Simulation summary

r2SCAN gives AgC₂N₃ (Pnma, orthorhombic) ((100) in-plane biaxial strain of +2.4%, no out-of-plane cell relaxation) (remark: doubtful) an electron effective mass of 0.73 m0.

HSE06+D3 gives C6H11AuCl2S3 (P212121) (+2% uniaxial strain along [001]) an electron effective mass of 2.34 m0.

Experimentally, BP (zincblende, F-43m) has an electron mass of 0.67 m_e (300 K). HSE06 gives BP (P4₂/mnm, tetragonal) an electron effective mass of 0.34 m0.

r2SCAN gives Nb₂Co₂SiGe (P-4m2, tetragonal) (-2.4% uniaxial strain parallel to [001]) an electron effective mass of 0.23 m0.

r²SCAN+D3(BJ) gives KSbI4 (C2/m) (remark: doubtful) an electron effective mass of 0.68 m0.

rSCAN gives YCoZn₄ (F-43m, cubic) (pressure: 7.5 GPa) an electron effective mass of 0.73 m0.

LDA predicts that CdAl₂O₄ (P2₁/m, monoclinic) (+2% biaxial strain parallel to (001)) has an electron effective mass of 0.34 m0.

PBEsol predicts that SnPb₂TeO₄Br₂ (Amm2, orthorhombic) (+1.2% biaxial strain parallel to (100)) has an electron effective mass of 0.33 m0.

LDA predicts that Sn₂GeZnO₄ (Pm, monoclinic) (remark: doubtful: the gap is so narrow that the bands may be inverted) has an electron effective mass of 0.35 m0.

PBEsol gives BiNbO₄ (Cmc2₁, orthorhombic) (remark: doubtful) an electron effective mass of 0.77 m0.

HSE06+D3 gives C₁₈H₁₆Cl₂N₄O₂S₂ (P-1, triclinic) an electron effective mass of 2.75 m0.

PBEsol gives Li₂PbGeSe₄ (I-42m, tetragonal) (remark: doubtful) an electron effective mass of 0.32 m0.

mBJ predicts that Y₂SiMoO₈ (I-4, tetragonal) has an electron effective mass of 3.13 m0.

r2SCAN gives In₄SnS₄ (Pa-3, cubic) an electron effective mass of 0.18 m0.

PBEsol gives Ca8Te3SeF8 (C2/m) (remark: doubtful) an electron effective mass of 1.24 m0.

MVS predicts that C14H24Ge2 (C2/m) (remark: doubtful) has an electron effective mass of 2.61 m0.

HSE06 predicts that PbCd2SSe2 (Cm) (remark: doubtful) has an electron effective mass of 0.69 m0.

r2SCAN gives La2Zr2O7 (Fd-3m) (+2% biaxial strain in the (001) plane) an electron effective mass of 1.04 m0.

PBEsol predicts that Na₄Y₂ScInS₈ (C2/m, monoclinic) has an electron effective mass of 0.28 m0.

MGGAC predicts that PbF₄ (C2/c, monoclinic) has an electron effective mass of 0.49 m0.

HSE06 gives BaTa₂Se₂S₄ (Cm, monoclinic) (pressure: 1 GPa) an electron effective mass of 1.02 m0.

In the lab, unstrained TiO2 (anatase, I41/amd) shows an electron mass of 1 m_e (smallest effective mass, slightly oxygen-deficient). r2SCAN gives anatase TiO₂ (I4₁/amd, tetragonal) ([001], [110] shear strain component = +2.25%) an electron effective mass of 0.63 m0.

r2SCAN predicts that YZrSbO₆ (P-31c, trigonal) has an electron effective mass of 0.69 m0.

PBEsol predicts that LaYIn2O6 (P4/mmm) has an electron effective mass of 0.65 m0.